Calculated properties

[rev-vdW-DF2] SiH3SiH2 adsorbed on Si-terminated tetragonal MoSi2(112) precovered with 3.6 (Cp) per nm², 1.65 nm² cell (remark: the search may have missed a lower arrangement of the layer): shortest bond from adsorbate Si to surface Si = 2.40 Å, longest Si-H bond length within the adsorbate = 1.50 Å, Si-Si bond length within the adsorbate = 2.38 Å
[rev-vdW-DF2] SiH2I adsorbed on the CH3-precovered Si-terminated TaSi2(10-12) surface (7.9 CH3/nm²), 1.53 nm² cell (remark: the surface itself rearranges; the layer rearranges into a higher form than its reference, and a lower one may exist; an adsorbed state may be short-lived; the layer has a lower arrangement that the search missed): shortest bond from adsorbate Si to surface Si = 2.41 Å, shortest bond from adsorbate Si to surface Ta = 2.58 Å, shortest bond from adsorbate H to surface Ta = 1.85 Å, longest Si-H bond length within the adsorbate = 1.85 Å, Si-I bond length within the adsorbate = 2.55 Å